{"formula": "tetragonal indium oxide In₃O₄", "sg": "I4₁/amd, No. 141", "case": "substitutional Si impurity at the In site (SiIn) (4-fold site), 1 in every 12 substituted", "xc": "BEEF-vdW", "near-Fermi-level density of states (DOS, window half-width ≈ 0.4 eV) [states/eV per atom]": 0.131}
{"formula": "orthorhombic Ca₃Pt₂Au intermetallic", "sg": "Cmmm, No. 65", "xc": "GGA-PBEsol", "remark": "without LO-TO splitting", "highest phonon wavenumber at q = 0 (without LO–TO splitting) [1/cm]": 214}